First-principles data

compound; system; theory; remark; common logarithm of the net per-site reaction rate in s⁻¹ at 150 °C, competition from other reactions ignored; common logarithm of the net per-site reaction rate in s⁻¹ at 250 °C, competition from other reactions ignored; common logarithm of the net per-site reaction rate in s⁻¹ at 350 °C, competition from other reactions ignored
amorphous SiO₂ with 4.1×10¹⁴ OH/cm²; "reaction [C11H19O2]* + RuO4 → [C11H19O2]O2RuO2* at a full inhibitor layer of 2,2,6,6-tetramethyl-3,5-heptanedione (enol) (bound by Hthd + OH* → C11H19O2* + H2O; 1.4 per nm²), 1.45 nm² surface unit cell, gas-phase pressure of 10 Pa"; transition-state theory on rev-vdW-DF2//r2SCAN+rVV10; "not checked against measurements; one patch of a glass that a learned potential made; the product can fall back, so it assumes a further step that takes 1 s; the reference layer relaxed to a lower form; the slab has a lower form; with estimated vibrations"; -3.3; -4.6; -5.8